Calculated properties

Task: estimate the HSE06 result for the F–Sc complex (F(i)–Sc(Si)) in 4H-silicon carbide [P6_3mc, No. 186] (4H polytype, charge -1, spin 1/2, on the quasi-cubic site of Si, about C1 symmetry, nucleus: Si with 1 F at 1.88 Å and 4 C at 1.89 to 1.97 Å, 1.92 Å from the atom with the most spin) (remark: this charge is never the stable one; the isotropic part lacks core polarization).
Answer: smallest-magnitude principal value of the ²⁹Si hyperfine tensor 26.3 MHz, intermediate-magnitude principal value of the ²⁹Si hyperfine tensor 27.9 MHz and largest-magnitude principal component of A(²⁹Si) 28.7 MHz